First-principles data

crystal & space group & theory & remark & energy of mixing from V2MoSi and Nb2MoSi in the P42/mmc structure [meV/atom] \\
\hline
Nb3VMo2Si2 & #25 & optB88-vdW & doubtful: it includes the strain energy of another functional's geometry & 13.25 \\